{"compound": "OH-terminated a-MoO3 (4.1 OH/nm²) as a model for molybdenum native oxide", "system": "reaction O-H* + MoO2Cl2 → O-MoO2Cl* + HCl at a full inhibitor layer of aniline (bound by aniline + OH* → C6H6N* + H2O; 2.7 per nm²), surface cell area 1.46 nm²", "method": "optB88-vdW//r2SCAN+rVV10", "remark": "not checked against measurements; from a constrained structure, not a true saddle; one patch of a glass that a learned potential made", "transition-state energy (relative to the separated reactants) [eV]": -0.04, "activation barrier (from the adsorbed state) [eV]": 0.94, "shift of the transition-state energy by the inhibitor (inhibited less uninhibited surface, each at its best site) [eV]": -0.04}
{"compound": "amorphous SiO2 with 4.1 OH per nm²", "system": "reaction O-H* + Ru(EtCp)2 → O-Ru(EtCp)* + EtCpH (Ru(EtCp)2 = bis(ethylcyclopentadienyl)ruthenium) at a full inhibitor layer of (diethylamino)trimethylsilane (bound by SiMe3(NEt2) + H* → SiC3H9* + C4H11N; 2.8 per nm²), 1.45 nm² cell", "method": "rev-vdW-DF2//r2SCAN+rVV10", "remark": "not checked against measurements; from a constrained structure, not a true saddle; one patch of a glass that a learned potential made; the slab has a lower form", "transition-state energy (relative to the separated reactants) [eV]": 5.01, "activation barrier (from the adsorbed state) [eV]": 5.54}
{"compound": "bare W(110) slab", "system": "reaction Mo(PhEt)2 → C16H19Mo* + H* (by C-H scission; Mo(PhEt)2 = bis(ethylbenzene)molybdenum) at a full inhibitor layer of pyridine (bound by pyridine → C5H4N* + ½ H2; 4.7 per nm²), less one molecule per cell,, surface cell area 1.48 nm²", "method": "optB88-vdW//r2SCAN+rVV10", "remark": "not checked against measurements; a spectator ligand has slipped on or left its metal; a structure isn't fully relaxed; other bonds change too; the inhibitors move aside, over an unknown barrier", "transition-state energy (relative to the separated reactants) [eV]": 0.08, "shift of the transition-state energy by the inhibitor (inhibited less uninhibited surface, each at its best site) [eV]": 2.96, "reaction energy (from the separated reactants to the adsorbed products) [eV]": -0.74}
{"compound": "non-crystalline Si2N2O", "system": "reaction Si-N + H2 → Si-H + H-N of one molecule with one Si-N bond, cleavage of one typical 1.75 Å bond between the attacked Si (bonded to 1 O, 3 N) and N (bonded to 3 Si, at 119° and 132° to the cleaved bond)", "method": "rev-vdW-DF2 on r2SCAN+rVV10 geometries", "remark": "barely checked against measurements; a learned potential made the glass; other bonds change too; probably about 0.2 eV too low, to judge by coupled cluster on molecules; the highest of 2 saddles", "transition-state energy (relative to the free gas and the empty glass) [eV]": 2.94, "activation barrier (from the molecule's lowest state beside the bond) [eV]": 2.47}